DFT results

Q: What does GGA-PBEsol give for the (110) Nb5S2 surface in I4/mmm (4.7 Å thick film)?
A: The surface energy is 1.73 J/m².

Task: estimate the BEEF-vdW result for VAu2BaSe4 in I222.
Answer: density of states within about 0.2 eV of the Fermi level 0.375 states/eV per atom, spin polarisation near the Fermi level 98.66 % and largest spin moment on one atom 1.109 μB

Task: estimate the r²SCAN result for P substituting for S (next to 1 Be and 3 Zn) in BeCdZn2S4 in R3m (1 in 16) (remark: doubtful: the moment doesn't fit the electron count, so bands are partly filled on this k-mesh).
Answer: net spin moment of the cell 0.778 μB and largest spin moment on one atom 0.185 μB

Task: estimate the optPBE-vdW result for a substitutional Hf impurity at the Nb site (HfNb) (next to 1 C and 4 N) in NbAlCN in P3m1 (1/12 substitution).
Answer: density of states within about 0.4 eV of the Fermi level 0.178 states/eV per atom